Si hopping along O-Si⁴⁺-O at a Si(110)/SiO2 interface, model A (around 8: Si-O-Si 129° and 153°) by r2SCAN (VASP, relaxed, arrangements: 3) -> formation energy with respect to the atom in crystalline silicon 3.75 eV